First-principles data

An ordered monolayer of the alcohol C18H38O (R-OH → RO* + ½ H2, R = octadecyl) on clean iridium (111) surface (5.24 molecules/nm², 1 per cell) was studied in rev-vdW-DF2, where its n(gauche) for the tail bonds equals 0 per cell, its average number of molecule–surface bonds equals 1 per molecule and its adsorbate–surface O–Ir bond length equals 1.98 Å.
Within r²SCAN+rVV10, ZrO2:La (Pca2₁, 6.25% cation-site substitution, 1.56% of O sites vacant for charge balance) ((111) layer under equibiaxial strain of +2%, one Zr30La2O63 special quasi-random cell, domain-wall-free switching through Pbcm with oxygen displaced across the cation layers) is found to have a volume per cation site (TS) of 34.78 Å3 and a computed Eg (at the transition state) of 3.87 eV.
Within HSE, a single O vacancy near where Al2O3 meets the In-terminated (001) face of InP (4.6 Å into the amorphous Al2O3 from interface 1, the upper cation-terminated (001) face of InP against Al2O3, at a site bonded to 3 Al, Fermi level at the VBM of InP, against O2 molecules) (remark: one site in one model; not checked against measurements) is found to have a ΔEf, charge state 0 of 6.24 eV.
Within rev-vdW-DF2 on r²SCAN+rVV10 geometries, the reaction Ga-O + H2S → Ga-SH + H-O of one molecule with one Ga-O bond in Ga2O3 glass (one site selected for a low-lying transition state and product, d(Ga–O) = 1.79 Å, ∠Ga–O–Ga = 103°, attacked Ga with 4 O neighbors, leaving O with 2 Ga) (remark: not checked against measurements; a learned potential made the glass; the search is unsure in glasses with a metal) is found to have a ΔE(free molecule + empty glass → pre-reaction complex) of 0.18 eV.
Within ωB97M-V with measured sublimation enthalpies and rev-vdW-DF2's formation energy of the solid, the reaction 5 TiF4(g) + 112/9 SiCl4(g) + 16 H2(g) → Ti5Si3(s) + 80/9 SiCl2F2(g) + 5/9 SiF4(g) + 32 HCl(g) (remark: this method missed its lab check) is found to have a 298 K reaction enthalpy of 16.53 eV.
HfO2:La (Pca2₁, 6.25% cation-site substitution, 1.56% of O sites vacant for charge balance) ((111) layer under equibiaxial strain of -2%, one Hf30La2O63 special quasi-random cell, domain-wall-free switching through Pbcm with oxygen displaced across the cation layers) was studied in LDA (remark: not checked against measurements), where its ΔEsw (switching barrier) equals 138.8 meV per formula unit, its ΔE between final and initial polarization states, E_final − E_initial, with dopants kept on their original sites equals 10.8 meV per formula unit and its ½ΔP on switching, c-axis component equals 64.5 μC/cm2.
A C atom (bonded to 2 H and C, and to 3 Mo of the surface; one of 2 alike) of intact adsorbed (2,4-dimethylpentadienyl)(ethylcyclopentadienyl)ruthenium on bare Mo(110) surface (adsorbate coverage of 0.89 per nm²) was studied in r²SCAN+rVV10 (remark: partly dissociated, with a bond stretched by over 18%), where its shortest C-H bond distance equals 1.11 Å, its C-H bond length (max) equals 1.12 Å, its C–C bond length equals 1.50 Å, its shortest C–Mo_surf bond distance equals 2.25 Å, its longest C–Mo(surf) bond length equals 2.53 Å and its height relative to the topmost heavy atom of the surface before adsorption equals 1.8 Å.
Within ωB97M-V//r²SCAN+rVV10 with a CCSD(T) cluster correction, the reaction O-AlMe(OiPr)* + OH → O-Al(OH)(OiPr)* + Me (ligand's substitution by a radical; following O-H* + AlMe2(OiPr) → O-AlMe(OiPr)* + CH4; the grafted Al is bonded to one O and one OH of the surface) on silanol-terminated SiO2(101) in the α-cristobalite structure, αOH = 4.9 OH/nm² (single silanols only) (in-plane supercell area 1.63 nm²) (remark: not checked against measurements; a barrierless path may exist; the saddle may be that of another motion) is found to have a saddle-point energy relative to the separated reactants of -1.30 eV and a backward barrier from the adsorbed products of 1.02 eV.